DFT results

Calculations on Pd2AgSn in P4/mmm with OFR2 (remark: doubtful) yield a ⟨v_F⟩ of 6.814 10⁵ m/s. Calculations on intermetallic CdAg in I4_1/amd, #141 with PBEsol (remark: doubtful) yield a ⟨v_F⟩ of 12.86 10⁵ m/s. With r2SCAN, we obtain for CuZn2Si (copper zinc silicide) in Pmm2, #25 (on the lattice of CuZn2Al) (remark: doubtful) a ⟨v_F⟩ of 8.713 10⁵ m/s. Calculations on intermetallic Ti3Sn in Pm-3m, #221 with rSCAN (remark: doubtful) yield a ⟨v_F⟩ of 1.890 10⁵ m/s. With r2SCAN, we obtain for intermetallic MoNi in Pmma, #51 (remark: doubtful) a ⟨v_F⟩ of 3.379 10⁵ m/s. With r2SCAN, we obtain for intermetallic Hf2PdAg in P4/mmm, #123 (on the lattice of Lu2PdAg) (remark: doubtful) a ⟨v_F⟩ of 3.385 10⁵ m/s. Calculations on intermetallic RuCuAl2 in R3m, #160 with HSE06 (remark: doubtful) yield a ⟨v_F⟩ of 6.697 10⁵ m/s. Calculations on PtGe2 in Fm-3m (on the lattice of PtSn2) with WC (remark: doubtful) yield a ⟨v_F⟩ of 7.048 10⁵ m/s. Calculations on intermetallic Lu2PdAg in P4/mmm, #123 with rev-vdW-DF2 (remark: doubtful) yield a ⟨v_F⟩ of 5.538 10⁵ m/s. With r2SCAN+rVV10, we obtain for Ag2InGa in P4/mmm (on the lattice of Mg2InGa) (remark: doubtful) a ⟨v_F⟩ of 10.69 10⁵ m/s. With LDA (VWN), we obtain for intermetallic Zr2AgCd in P4/mmm, #123 (on the lattice of Zr2AgZn) a ⟨v_F⟩ of 3.601 10⁵ m/s. With LDA, we obtain for InGaTe2 (indium gallium telluride) in P4/mmm, #123 (at 3 GPa) (remark: doubtful) a ⟨v_F⟩ of 8.020 10⁵ m/s. With LDA, we obtain for intermetallic RhPt in P4/mmm, #123 (remark: doubtful) a ⟨v_F⟩ of 4.050 10⁵ m/s. Calculations on intermetallic ScAgZnAl in F-43m, #216 (+2% biaxial strain in the (001) plane) with LDA yield a ⟨v_F⟩ of 7.593 10⁵ m/s, a strain energy of 3.205 meV/atom and a mean in-plane stress σ_∥ (positive = tensile) of 1.924 GPa. Calculations on intermetallic NbAu in Pmma, #51 (on the lattice of NbPt) with r2SCAN+SOC (remark: doubtful) yield a ⟨v_F⟩ of 4.470 10⁵ m/s. With PBEsol, we obtain for SrMg2Lu in P4/mmm (remark: doubtful) a ⟨v_F⟩ of 2.804 10⁵ m/s. With PBEsol, we obtain for intermetallic SrCu in R-3m, #166 (remark: doubtful) a ⟨v_F⟩ of 4.319 10⁵ m/s. Calculations on ZrAuGa2 in P4/mmm with HSE06 (remark: doubtful) yield a ⟨v_F⟩ of 8.625 10⁵ m/s. Calculations on intermetallic Mg2PtSn in P4/mmm, #123 with vdW-DF3-opt2 (remark: doubtful) yield a ⟨v_F⟩ of 8.076 10⁵ m/s. With r2SCAN, we obtain for intermetallic CaLa2Ru in P4/mmm, #123 (remark: doubtful) a ⟨v_F⟩ of 2.569 10⁵ m/s. With vdW-DF3-opt2, we obtain for intermetallic ScLa2 in I4/mmm, #139 (remark: doubtful) a ⟨v_F⟩ of 2.480 10⁵ m/s. With LDA, we obtain for Mg2PtZn in P4/mmm (remark: doubtful) a ⟨v_F⟩ of 10.49 10⁵ m/s. Calculations on intermetallic TaAgCo2 in P4/mmm, #123 with WC (remark: doubtful) yield a ⟨v_F⟩ of 2.420 10⁵ m/s. Calculations on InGaAs2 in Pmm2 with PBEsol+D3(BJ) (remark: doubtful) yield a ⟨v_F⟩ of 10.56 10⁵ m/s. Calculations on intermetallic MoNi2Al in P4/mmm, #123 with PBEsol (remark: doubtful) yield a ⟨v_F⟩ of 3.395 10⁵ m/s. Calculations on intermetallic NbVPd2 in P4/mmm, #123 with LDA (remark: doubtful) yield a ⟨v_F⟩ of 3.907 10⁵ m/s. Calculations on intermetallic Ru2RhPt in P2/m, #10 with optB86b-vdW yield a ⟨v_F⟩ of 4.405 10⁵ m/s. With r2SCAN, we obtain for intermetallic Ir2InGa in P4/mmm, #123 (remark: doubtful) a ⟨v_F⟩ of 8.374 10⁵ m/s. Calculations on ZrGa2 in P6/mmm with rMS-RPBEl (remark: doubtful) yield a ⟨v_F⟩ of 4.941 10⁵ m/s. With AM05, we obtain for intermetallic Sc2NiAl in P4/mmm, #123 (on the lattice of Sc2NiIn) (remark: doubtful) a ⟨v_F⟩ of 4.043 10⁵ m/s. Calculations on WZrGe2 (tungsten zirconium germanide) in P-6m2, #187 with LDA yield a ⟨v_F⟩ of 4.059 10⁵ m/s. With PBEsol, we obtain for SrRhP (strontium rhodium phosphide) in P-6m2, #187 (remark: doubtful) a ⟨v_F⟩ of 3.649 10⁵ m/s.